{"compound": "Sn2Pt2S7Se", "space_group": "Cm", "system": "2D form, thickness 1 layer", "method": "r2SCAN+D3(BJ)", "E_form [eV per atom]": -0.5}
{"compound": "ZrTiSi2", "space_group": "Pmn21", "method": "DFT-PBEsol", "remark": "doubtful: it includes the strain energy of another functional's geometry", "E_form [eV per atom]": -0.9}